{"formula": "CaNiSi2", "sg": "R3m", "xc": "r²SCAN+rVV10", "density of states within about 0.2 eV of the Fermi level [states/eV per atom]": 0.310, "mean Fermi velocity [10⁵ m/s]": 5.260}
{"formula": "Sn4CO", "sg": "P2/m", "xc": "GGA-PBEsol", "density of states within about 0.2 eV of the Fermi level [states/eV per atom]": 0.299, "shear modulus (Hill average) [GPa]": 14.07, "Young's modulus (Hill average) [GPa]": 38.89, "Poisson's ratio (Hill average)": 0.382, "longitudinal speed of sound in a polycrystal [km/s]": 3.186, "transverse speed of sound in a polycrystal [km/s]": 1.393}
{"formula": "Zr3FeO", "sg": "Pm-3m", "xc": "SCAN+rVV10", "remark": "not the ground state", "density of states within about 0.2 eV of the Fermi level [states/eV per atom]": 0.861, "spin polarisation near the Fermi level [%]": -41.65, "largest spin moment on one atom [μB]": 2.921}
{"formula": "TaRhCo", "sg": "P63/mmc", "xc": "r²SCAN", "density of states within about 0.2 eV of the Fermi level [states/eV per atom]": 0.906, "shear modulus (Hill average) [GPa]": 99.18, "Young's modulus (Hill average) [GPa]": 264.9, "elastic constant C11 [GPa]": 446.9, "elastic constant C12 [GPa]": 222.8, "elastic constant C13 [GPa]": 155.5}